Crystal; Space group; Theory; DOS(E_F) [per eV per atom]
Ti6ON2; No. 162; DFT (r2SCAN); 0.67